Crystal & Symmetry & Functional & Remark & ΔE_mix vs. Pnnm Zr2N and Pnnm Ti2N [meV/atom] \\
\hline
N2TiZr3 & Amm2, orthorhombic & rSCAN & doubtful: it includes the strain energy of another functional's geometry & 35.80 \\